r2SCAN gives a (100)-oriented surface of nickel monoxide (No. 225) a r2SCAN energy change on adsorption of H2O without dissociation of -0.61 eV.
r2SCAN predicts that V3B2 (No. 127) has a r2SCAN full-QHA average linear CTE at 300 K of 5.4 ppm/°C and a degree of cancellation of the positive thermal expansivity contribution by negative-γ phonon modes at T = 300 K (r2SCAN meta-GGA) of 0.00 %.
r2SCAN predicts that a (111)-oriented surface of Ti2Rh3Cu (No. 123) has a surface formation energy of 2.20 J m-2.
r2SCAN+U predicts that Ba8HfTi7O24 (No. 107) has a ρ of 6.31 g/cm³ and an energy above the lowest-energy combination of other phases of 4 meV atom⁻¹.